rev-vdW-DF2 run on CH₂OH adsorbed on Cl-precovered Ir(111) with 7.8 Cl atoms per nm², periodic surface cell of 1.03 square nanometres (remark: the layer rearranges into a higher form than its reference, and a lower one may exist; the search may have missed a lower arrangement of the layer) finished: d(C_ads–Ir_surf), shortest = 2.10 Å, d(O_ads–Ir_surf), shortest = 2.15 Å, d_max(C-H) within the adsorbate = 1.10 Å, adsorbate C–O bond length = 1.47 Å, adsorbate O–H bond length = 1.01 Å